DFT results

| Formula | Symmetry | Case | Theory | Remark | Result |
|---|---|---|---|---|---|
| TiN | P-6m2 | on the lattice of MoN | hybrid DFT (HSE06) | - | lowest optical phonon at the zone centre (negative if imaginary) 394.6 cm⁻¹ |
| ZnGa2S2Te2 | P1 | - | DD-r2SCANH | - | calculated band gap 2.60 eV |
| LaAuGe2 | R-3m | - | DFT (r2SCAN) | - | formation energy -0.59 eV per atom |
| MnBeZn2O4 | I-42m | -0.8% uniaxial strain along [110] | DFT (r2SCAN) | - | volume 10.6 Å³ per atom |
| AlTaW4 | Cmmm | - | LDA (VWN) | - | density of states within about 0.2 eV of the Fermi level 0.891 states/eV per atom |
| chalcopyrite MgGeP2 | - | - | hybrid DFT (HSE06) | - | formation energy -0.38 eV per atom |
| CaAg2 | Imma | - | HISS | without LO-TO splitting | highest zone-center phonon frequency 181 cm⁻¹ |
| ordered GaP0.75As0.25 | P3m1 | +1% biaxial strain in the (11-20) plane | r2SCAN+D4 | - | mean electronic relative permittivity 9.691; long-wavelength refractive index (mean over directions) 3.113 |